Calculated properties

Compound & Space group & Case & Theory & Remark & Result \\
\hline
ZnO (wurtzite), Na content 16.7% and Ga content 16.7% of cation sites & - & relaxed lattice parameters and positions (zero stress), one Zn$_{32}$Na$_8$Ga$_8$O$_{48}$ SQS, no configurational averaging & r2SCAN+rVV10 & not checked against measurements & piezoelectrically stiffened longitudinal sound velocity along the c axis 5.98 km s⁻¹ \\
α-Ga$_2$O$_3$ & R-3c & Cu$_{i}$ center & r2SCAN with HSE06 band edges & a lower state may be missing; less sure for a partly filled d or f shell; an unsure finite-size correction; the host's gap may be too narrow & (+2/+3) level relative to the valence band maximum 1.48 eV; (+2/+3) level's depth below the conduction band minimum 3.16 eV \\
AlMe3 adsorbed on bare rutile TiO2(110) & - & adsorbed as the whole molecule, 0.87 per square nanometre & r2SCAN+rVV10 & partly dissociated, with a bond stretched by over 18%; at best metastable, as a reacted form is lower in r2SCAN+rVV10 & E$_{def}$(surface) 1.60 eV; E$_{def}$(adsorbate) 2.45 eV; interaction energy between the distorted adsorbate and distorted surface -5.61 eV; E$_{ads}$,nl (nonlocal dispersion part of the adsorption energy) -0.41 eV \\
a shorted capacitor of wurtzite Al0.67Sc0.33N (0001) between Pt(111) electrodes & - & 8 cation planes thick, ordered alloy with zigzag chains of the rarer cation, fcc Pt strained to fit the film, single domain, with 1 N added for each outermost cation at its top interface, polarized toward the top interface & RPBE on r2SCAN+rVV10 geometries & the same calculation in HSE06 missed its lab check & E$_C$ − E$_F$ at the interface that the polarisation points away from 1.55 eV; Φ$_n$ (P pointing toward the interface) 1.52 eV; hole barrier Φ$_h$ at the interface with negative bound polarization charge 1.34 eV; p-type Schottky barrier with polarisation pointing towards the interface 1.37 eV \\
amorphous phase of In-Ga-Zn-O with 3:1:1 cation stoichiometry & - & Ga atom (bonded to 4 O; to 5 O without the defect; 3.98 Å from the defect) at an O vacancy (charge 0; the missing O was bonded to 2 In and 1 Zn; nearest metals In at 2.0 Å, Zn at 2.1 Å, In at 2.6 Å, In at 2.7 Å and Ga at 3.4 Å) & HSE06 on r2SCAN geometries & such values missed their lab check; a learned potential made the glass; it may ionize in a larger cell; the sign means little, as η is near 1 & nuclear quadrupole coupling constant C_Q of ⁷¹Ga 13.9 MHz \\
amorphous SiO$_2$ with 4.1 OH/nm² & - & reaction O-H* + Hf(MeCp)2Me(OMe) → O-Hf(MeCp)2Me* + MeOH (Hf(MeCp)2Me(OMe) = methoxo(methyl)bis(methylcyclopentadienyl)hafnium), 1.45 nm² periodic slab model & HSE06-D3(BJ)//r2SCAN+rVV10 & not checked against measurements; one patch of a glass that a learned potential made; the reference surface relaxed to a lower form; the slab has a lower form & reaction energy from the separated reactants to the adsorbed products -1.28 eV; overall reaction energy, separated reactants to separated products -1.27 eV; energy cost of desorbing the volatile by-product 0.02 eV \\
Ag(N$_2$)⁺ + Cl + 2e⁻ channel in electron ionization of gaseous AgCl(N$_2$) & - & - & r2SCAN-D4//ωB97X-D3(BJ) & not checked against measurements & thermochemical threshold E$_{th}$(0 K) 10.95 eV \\
dissociative ionization of gaseous WO2(OH)2 into WO(OH)2 + O⁺ + 2 e⁻ by electron impact & - & - & B2GP-PLYP-D3(BJ)//ωB97X-D3(BJ) & not checked against measurements & thermochemical threshold E$_{th}$(0 K) 20.81 eV \\